Calculated properties

Within DFT-r2SCAN, Cd₆S₂Se₃Te (space group Pm) (+1.6% strain applied along the [001] axis) is found to have a lattice parameter along the a axis of 7.451 Å, a cell parameter along the b axis of 4.315 Å, a c of 10.77 Å, a mass density of 5.293 g cm⁻³, a mean distance to the closest neighbouring atom of 2.617 Å and a minimum first-shell coordination distance d_min of Te of 2.786 Å.
Within DFT-HSE06, the Ti-Co-Cu-Al compound Ti₄CoCu₈Al₃ (space group P4/mmm) (at 8 GPa) (remark: doubtful: the cell isn't fully relaxed) is found to have a density of states within about 0.4 eV of the Fermi energy of 0.391 states/eV per atom, a degree of spin polarisation around EF of 6.90 % and a maximum site-projected spin moment of 2.278 Bohr magnetons.